formula	symmetry	functional	result
tetragonal Ir$_2$FeMo	No. 139	r2SCAN meta-GGA	interband ε2 (3 eV) 33; interband ε2 (5 eV) 9.9
orthorhombic Pt$_5$Rh$_2$Fe$_2$	No. 69	r2SCAN meta-GGA	states at the Fermi level 0.69 per eV per atom